Computed values

| Formula | Space group | Case | Theory | Result |
|---|---|---|---|---|
| RuMn | Pm$\bar{3}$m | - | r²SCAN | unscreened plasma energy of free electrons 6.28 eV; lowest plasmon 9.59 eV; sunlight absorbed by an opaque piece 38 %; daylight through a 10 nm film 19 %; mean interband ε2 from 800 to 2500 nm 32 |
| MgNi5B2 | Immm | - | r²SCAN | theoretical band gap 0.00 eV |
| NiGeSe | Pca2$_1$ | - | r²SCAN | nearest neighbours (Ni–Ge) 2.39 Å; nearest neighbours (Ni–Se) 2.40 Å |
| C$_4$H$_{11}$GaN$_2$S$_2$ | P2$_1$/c | - | r²SCAN+rVV10 | gap slope with pressure 79.2 meV/GPa; theoretical gap slope with log volume -1.58 eV; theoretical least direct gap slope with log volume -1.39 eV; hydrostatic bulk modulus 20.0 GPa |
| ZnHf$_2$ScN | P4/mmm | - | r²SCAN | states at Fermi level with spin-orbit coupling 0.42 per eV per atom; cohesive energy with spin-orbit coupling 5.38 eV/atom |
| In$_4$RhNiSc$_2$ | Amm2 | - | r²SCAN | permittivity at 633 nm (ε1) 0.54; permittivity at 633 nm (ε2) 17 |
| Ti2RuPdSb2 | I-42d | 99Ru Mössbauer spectrum | r²SCAN | isomer shift against Ru metal (Ru) -0.24 mm/s; quadrupole coupling (Ru) 0.06 mm/s; field gradient Vzz (Ru) 0.73 ×10²¹ V/m²; field gradient's asymmetry (Ru) 0.00 |
| TiCrC | P-62m | - | r²SCAN | states at the Fermi level 0.21 per eV per atom |
| ScW2 | P63/mmc | - | r²SCAN | bulk modulus 187 GPa |
| Ti$_3$Hf$_2$ScN$_6$ | C2/m | - | r²SCAN | interband ε2 (3 eV) 2.5; interband ε2 (5 eV) 5.5 |
| B2 InTe | - | - | r²SCAN+rVV10 | mean Bader charge (In) 0.65 e; mean Bader charge (Te) -0.65 e |
| InCdAuCa | Cmc2$_1$ | - | r²SCAN | nearest neighbours (Au–In) 2.82 Å; nearest neighbours (Au–Cd) 2.84 Å; nearest neighbours (Ca–Au) 3.03 Å |
| Ir$_4$FeLa$_2$Ge$_3$ | P$\bar{4}$m2 | - | r²SCAN | states at Fermi level with spin-orbit coupling 0.57 per eV per atom |
| Ni$_3$VMg$_2$Sb$_3$ | Cc | - | r²SCAN | hole mass (at 3° from [101]) 0.45 m_e; hole mass (along b) 0.81 m_e; hole mass (at 3° from [10−1]) 2.7 m_e |
| SnGa$_2$La | P4/mmm | - | r²SCAN | states at Fermi level with spin-orbit coupling 0.56 per eV per atom |
| CsMnP | P4/nmm | - | r²SCAN+rVV10 | field gradient Vzz (Cs) 0.83 ×10²¹ V/m²; field gradient's asymmetry (Cs) 0.00; quadrupole coupling size (Cs) 0.069 MHz; highest NQR line (Cs) 0.015 MHz; field gradient Vzz (Mn) 3.10 ×10²¹ V/m²; field gradient's asymmetry (Mn) 0.00 |